First-principles data

- Zr5Nb (space group P-62m): DFT (r2SCAN) mean Bader basin volume (Zr) 21.1 Å³, mean Bader basin volume (Nb) 29.6 Å³
- SrCd2MnF8 (space group I-4): r2SCAN+U hole mass (in the ab plane) 22 m_e
- Gd2(CN2)3 (space group R-3c): r2SCAN shifted to the HSE06 gap refractive index at long wavelengths 1.87, electronic permittivity 3.51, refractive index at 589 nm 1.92, birefringence at long wavelengths 0.516, birefringence at 589 nm 0.565, Abbe number 27
- Hf2TiSi2 (space group P4/mbm): DFT (r2SCAN) formation energy -0.84 eV per atom
- SrZn2Sb2 (space group P-3m1): r2SCAN+rVV10 colour CIELAB (L*) 73, colour CIELAB (a*) -1, colour CIELAB (b*) -3, colour CIELAB (C*) 3
- Y4Rh2Ir (space group R-3m): DFT (r2SCAN) reflectance (450 nm) 41 %, reflectance (550 nm) 51 %, reflectance (633 nm) 59 %, reflectance (650 nm) 59 %
- Ba3Al2P4 (space group Pnma): r2SCAN+rVV10 bulk modulus 47 GPa
- TaFe6P4 (space group P-6m2): DFT (r2SCAN) states at Fermi level with spin-orbit coupling 0.55 per eV per atom, cohesive energy with spin-orbit coupling 4.80 eV/atom
- BeP2 (space group P41212): r2SCAN with spin–orbit coupling valence spin splitting 3 meV, conduction spin splitting 0.00 meV
- K3Na3CoF8 (space group R-3m): r2SCAN+U shifted to the HSE06 gap refractive index at long wavelengths 1.38, electronic permittivity 1.91, refractive index at 589 nm 1.39, birefringence at long wavelengths 0.003, birefringence at 589 nm 0.003, Abbe number 86
- monoclinic double perovskite Sr2InNbO6: DFT (r2SCAN) bulk over shear modulus 2.02, longitudinal sound speed 6.67 km/s, transverse sound speed 3.64 km/s, mean sound speed 4.06 km/s, Debye temperature 508 K, minimum lattice thermal conductivity 1.4 W/(m K)
- WO(AsO4) (space group C2/c): r2SCAN+U (remark: Some of its fitted couplings may be false, so none of these values can be relied on) Curie Weiss temperature -5.4 K